Calculations on MoTiS2Se2 (P3m1) with RPBE yield an average DOS within approximately ±0.4 eV of the Fermi level of 0.281 states/eV per atom.
With r2SCAN, we obtain for WTi (001) (P21/m) (15.4 Å slab) a surface energy γ of 2.50 J/m².
Calculations on a neutral Li vacancy (2-fold site) in Li3N (P6/mmm) (32-atom cell) with PBEsol yield a mean outward relaxation of the nearest neighbours around the defect of 0.054 Å and a maximum host-atom displacement Δr_max of 0.054 Å.
Calculations on Bi_Hf (site 2 of 2) in SnZrHf2S8 (P2/m) (1 out of 4) with PBEsol (remark: doubtful) yield a M_tot per cell of 0.061 μB and a largest atomic spin magnetic moment of 0.006 μB.
With PBEsol, we obtain for c-BP (110) (8.0 Å slab) a conduction band minimum below the vacuum level of 5.23 eV.
Calculations on V2Cd2O7 (110) (C2/m) (10.9 Å slab) with rSCAN yield a conduction band minimum below the vacuum level of 4.61 eV.
With revPBE+D3(BJ), we obtain for Se_N (site 2 of 8) in ordered Ge2.5Si0.5N4 (Pm) (1 out of 16) a theoretical width of the largest electronic gap close to E_F of 1.581 eV and a theoretical HOMO-LUMO energy gap ΔE_HL of 0.000 eV.
Calculations on AlIn5Sb6 (Pmm2) with SCAN (remark: doubtful: the k-points may have missed a band edge, or a crossing of bands) yield a theoretical HOMO-LUMO energy gap ΔE_HL of 0.015 eV.
Calculations on a sheet of molysite (FeCl3) (R-3) (1 layer) with rVV10 (remark: not the ground state) yield an ionization potential (IP) of 7.26 eV.
Calculations on AlTi (11-20) (P-6m2) (5.7 Å slab) with r2SCAN yield a work function φ of 3.44 eV.
With AM05, we obtain for N_C (site 1 of 2) in Ta2HfC3 (C2/m) (1 out of 15) an average DOS within approximately ±0.4 eV of the Fermi level of 0.274 states/eV per atom.
Calculations on the (11-20) surface of MgCdS2 (P3m1) (8.1 Å film) with r2SCAN yield a conduction band minimum below the vacuum level of 3.60 eV.
Calculations on Ga2AlTiO6 (R3) with PBE yield a largest atomic spin magnetic moment of 0.756 μB.
With PET-OMat-S (machine-learned potential), we obtain for Si6GeC3Sn2 (Cm) a compression modulus of 88 GPa.
Calculations on the (101) surface of L10 AuAg (P4/mmm) (14.4 Å film) with PBE yield a mean nearest-neighbour (NN) spacing of 2.906 Å, a film thickness (nucleus to nucleus) of 12.03 Å and a closest atom–atom distance of 2.891 Å.
Calculations on Sb_Te in PtTe (R-3m) (with 7.14% antimony) with PBE+D3(BJ) yield a cell length a of 3.965 Å, a lattice parameter c of 19.63 Å, an average distance from the impurity site to the 3 nearest atoms of 2.611 Å and a relative change in volume per atom of -0.151 %.
With PBE+D3, we obtain for ordered Mg0.25Cd0.25Zn0.5O (010) (Amm2) (7.9 Å slab) (remark: doubtful: the gap is so narrow that the bands may be crossed or inverted) a theoretical minimum vertical band gap of 0.045 eV.
Calculations on In3Ga2P5 (I-4m2) with PBE yield a reciprocal of the direction-averaged inverse hole effective mass of 0.133 m0, a VRH shear modulus G of 37.11 GPa, a VRH Young's modulus of 93.57 GPa, an elastic stiffness c11 of 121.0 GPa, an elastic stiffness c12 of 24.81 GPa and an elastic stiffness c13 of 48.51 GPa.
Calculations on PtPdCo2Si2Ge2 (Pm) with LAK (remark: doubtful: it includes the strain energy of another functional's geometry) yield an E_form of -0.21 eV per atom.
With PBEsol, we obtain for W2B (I4/mcm) an E_form of -0.30 eV per atom. Measurements on W2B (I4/mcm) find a formation enthalpy of -65.3 kJ/mol (tetragonal C16 CuAl2-type, 298 K).
Calculations on the (100) surface plane of low cristobalite (SiO2) (12.7 Å slab) with PBE yield a conduction band minimum below the vacuum level of 4.53 eV. Measurements on SiO2 (amorphous) find an electron affinity of 0.9 eV (298 K).
Calculations on a thin (001)-oriented layer of Ag (thickness ≈ 12 Å) with LDA yield a theoretical E_g of 0.00 eV.
With PBE, we obtain for PtYSb (110) (F-43m) (13.9 Å slab) a work function φ of 3.55 eV.
Calculations on EuVSe4 (I41/amd) with PBEsol (remark: doubtful) yield an average DOS within approximately ±0.4 eV of the Fermi level of 0.837 states/eV per atom and a degree of spin polarisation around E_F of 81.54 %.